DFT results

Compound & Space group & System & Functional & Remark & Result & experiment \\
\hline
Mn$_5$GeO$_{12}$ & Cmmm, no. 65 & - & HSE06 hybrid DFT & - & density 5.45 g/cm³; energy above competing phases 2 meV/atom & - \\
MgAl$_2$Te$_4$ (211) & I-4, no. 82 & - & r2SCAN meta-GGA & - & surface energy 0.45 J/m² & - \\
LiCuGe$_2$Te$_3$ & Cm, no. 8 & - & HSE06 hybrid DFT & without LO-TO splitting & highest zone-center phonon frequency 359 cm⁻¹ & - \\
HgCdS$_2$ & P-4m2, no. 115 & - & r²SCAN+rVV10 & - & formation energy -0.49 eV per atom & - \\
Mg$_2$HfIr$_2$Ag & P4/mmm, no. 123 & - & r2SCAN meta-GGA & - & formation energy -0.65 eV per atom & - \\
MgBe2Sc2Ti2O10 & P21/c & - & r2SCAN meta-GGA & - & net magnetic moment 0.00 μB per atom & - \\
MgSb$_2$I$_2$ & P-3m1, no. 164 & temperature: 600, bands: hse06, carriers: holes, doping: 19 & phonons at Γ and the response to a field (r²SCAN+rVV10) & - & static permittivity, as AMSET was given it 8.7; polar phonon's effective energy 26 meV & - \\
alpha-Cr$_2$O$_3$ & - & gap: own, wavelength: 193, thickness: 500 & r2SCAN meta-GGA & - & calculated height of the onset of absorption above the band gap 0.07 eV; calculated Kane energy of the transition across the least direct gap 0.04 eV; refractive index at 193 nm 2.04; birefringence at 193 nm 0.271 & refractive index = 2.551 (visible) \\
CaO & Cmcm, no. 63 & - & HSE06 hybrid DFT & - & net magnetic moment 0.00 μB per atom & - \\
KZnP & P6$_3$/mmc, no. 194 & - & HSE06 hybrid DFT & - & calculated band gap 1.76 eV & - \\
Ti3Ni20P6 & R3m & - & r2SCAN meta-GGA & - & formation energy -0.43 eV per atom & - \\
Cu$_2$In$_2$Te$_3$S & C2, no. 5 & - & r²SCAN+rVV10 & - & formation energy -0.39 eV per atom & - \\